| Compound | Symmetry | Theory | Remark | net spin moment [Bohr magnetons per atom] |
|---|---|---|---|---|
| ScCoRa₃O₆ | #7 | r2SCAN meta-GGA | - | 0.0 |
| Ga₄NiGd | #63 | r2SCAN meta-GGA | - | 0.0 |
| TcMg₂LiH₆ | #148 | r2SCAN meta-GGA | - | 0.0 |
| KBr2F | P-6m2 | r2SCAN meta-GGA | - | 0.0 |
| AlHf₂ | #140 | r2SCAN meta-GGA | - | 0.0 |
| Zr₄Si₃Te₅ | #111 | r2SCAN+D4 | - | 0.0 |
| Bi₂YO₄Br | #123 | r2SCAN+rVV10 | - | 0.0 |
| MgSnCl6 | P312 | r2SCAN+rVV10 | - | 0.0 |
| scheelite-type ZnCaF₄ | - | r2SCAN meta-GGA | - | 0.0 |
| MgPt2TiO4 | C2/m | r2SCAN meta-GGA | - | 0.0 |
| KWO3 | Pm-3m | r2SCAN meta-GGA | - | 0.0 |
| UCdO₄ | #166 | r2SCAN+rVV10 | - | 0.0 |
| rock salt ThS | - | r2SCAN+rVV10 | - | 0.0 |
| Al₆NdLa | #187 | r2SCAN meta-GGA | 4f moments left out | 0.0 |
| Ni₄YCa | #216 | r2SCAN meta-GGA | - | 0.1 |
| Zn₂OsH₆ | #225 | r2SCAN meta-GGA | - | 0.0 |
| Rh₅Ba₂B₄ | #69 | r2SCAN meta-GGA | - | 0.0 |
| LaMgSnSb | P4/nmm | r2SCAN+rVV10 | - | 0.0 |
| RhCu6Au | Cmmm | r2SCAN meta-GGA | - | 0.0 |
| Ni₈Zr₉ | #71 | r2SCAN meta-GGA | - | 0.0 |
| Hf₂CH | #156 | BEEF-vdW | - | 0.0 |
| VOF₃ | #9 | r2SCAN+rVV10 | - | 0.0 |
| Cd₄Te₃S | #25 | r2SCAN+rVV10 | - | 0.0 |
| Ba2MgSb2 | Pnma | r2SCAN+rVV10 | - | 0.0 |